DFT (r2SCAN) predicts that an O atom (bonded to 2 In, 1 Ga and 1 Zn at 1.81 to 2.37 Å) in non-crystalline InGaZnO₄ formed by cooling at 270 kelvin per picosecond (quenched structure 5, no defects) (remark: such values missed their lab check; a learned potential made the glass) has an electric quadrupole coupling constant C_Q of the O-17 nucleus of -4.78 MHz and an electric field gradient asymmetry parameter of 0.51.